At the r2SCAN on HSE06 geometries level, La on Zr's site next to Si on Zr's site in monoclinic ZrO2 (P21/c) (charge 0, spin 1/2, about C1 symmetry, nucleus: Zr with 7 O at 2.06 to 2.28 Å, 2.19 Å from the atom with the most spin) (remark: a lower, rearranged state exists; the isotropic part lacks core polarization; in a test radical the isotropic part was over 25% off the all-electron value) shows an anisotropic component (A∥ − A_iso)/2 of the ⁹¹Zr hyperfine tensor of -1.48 MHz.